rhombohedral Cl₂Li₅N (R-3m), n-type carriers; HSE06+SOC; Seebeck coefficient at 600 K (doping 1e+18 per cm³) -596 μV/K; Seebeck coefficient at 600 K (doping 1e+19 per cm³) -399 μV/K; Seebeck coefficient at 600 K (doping 1e+20 per cm³) -211 μV/K; Seebeck coefficient at 600 K (doping 1e+21 per cm³) -70 μV/K
Ba2Bi2S5 (C2/m), holes; HSE06+SOC; Seebeck coefficient at 600 K (doping 1e+18 per cm³) 628 μV/K; Seebeck coefficient at 600 K (doping 1e+19 per cm³) 432 μV/K; Seebeck coefficient at 600 K (doping 1e+20 per cm³) 248 μV/K; Seebeck coefficient at 600 K (doping 1e+21 per cm³) 119 μV/K